We ran DFT (r2SCAN) on the (11-2) surface of NaGaCr2O8 (C2/m) (ending in O over O, from the bulk band edges) and found that its ionization potential is 8.21 eV.
When a random alloy of AgAl(Te1−xSx)2 (x = 0.75) (I-42d) is calculated with r²SCAN+rVV10, the average Ag–Te nearest-neighbor distance is 2.77 Å, the average Ag–S nearest-neighbor distance is 2.57 Å, the average Al–Te nearest-neighbor distance is 2.58 Å and the average Al–S nearest-neighbor distance is 2.27 Å.
Experiment gives NiAs (P63/mmc) a band gap of 0 eV (niccolite, metallic, no gap). We ran DFT (r2SCAN) on nickeline (nickel arsenide) and found that its calculated energy gap is 0.00 eV.
We ran DFT (r2SCAN) on the (0001) surface of ScCuGe (P-62m) (ending in Sc3Ge over Cu3Ge2) and found that its vacuum work function is 3.88 eV.